First-principles data

CsEu2F7 (space group Cmmm) by PBEsol with Hubbard-I f levels -> DFT+Hubbard-I bandgap, when zero or bounded by a 4f state 5.0 eV